- Mg2SSe (R3m): SevenNet-0 (machine-learned potential) volume per atom 25.0 Å³/atom
- GaAlN2 (Cm): DFT (PBEsol) shortest interatomic distance involving Ga 1.931 angstrom
- Pb2AuTaO6 (Fm-3m): DFT (PBE) DOS near E_F (about ±0.2 eV) 0.268 states/eV per atom
- Ca2SnO4 (dicalcium stannate) (Pbam), -0.5% strain applied along the [001] axis: rigid-ion Morse (force field) (remark: without LO-TO splitting) maximum zone-center phonon frequency (no LO-TO splitting) 725 1/cm
- rutile hafnium(IV) oxide: HSE06@PBE computed electronic band gap 5.84 eV; vs expt.: HfO2 (phase not stated): band gap 6.0 eV (gate dielectric)
- K2CdHgCl6 (P4/mmm): SevenNet-l3i5 (machine-learned potential) volume per atom 29.9 Å³/atom
- Mg2TeSe (P-6m2): DFT (PBEsol) computed electronic band gap 1.14 eV
- Au2Ga5 (I4/mmm), under 8 GPa pressure: DFT (PBE) lattice constant a 2.963 angstrom, unit-cell edge length c 26.59 angstrom, density 10.56 g/cm3, mean nearest-neighbour (NN) spacing 2.816 angstrom, average nearest-neighbor distance at the 12-coordinate Ga site 2.878 angstrom
- TaNbP2 (Pmm2), +3.6% shear strain between [001] and [010]: rev-vdW-DF2 computed electronic band gap 0.00 eV
- La2SSe2 (P-6m2), -1.2% biaxial strain in the (10-10) plane: DFT (r2SCAN) E_strained − E_unstrained 2.187 meV per atom, average in-plane stress (tensile positive) -0.854 GPa
- ScLuAl2S6 (P2_1/c): DFT (PBEsol) computed electronic band gap 0.79 eV
- Hg4SSe2Te (Cm): DFT (r2SCAN) volume per atom 30.1 Å³/atom
- TaSiC2 (P3m1): DFT (PBEsol) volume per atom 12.1 Å³/atom
- NbPBr (P-6m2), -0.75% isotropic strain within the (0001) plane: rev-vdW-DF2 (remark: doubtful) DOS near E_F (about ±0.2 eV) 0.399 states/eV per atom
- GeSi4 (R3m), +1% uniaxial strain along [0001]: Tersoff (force field) volume per atom 20.6 Å³/atom
- TaNbN2 (P-6m2): DFT-LDA formation energy -1.58 eV/atom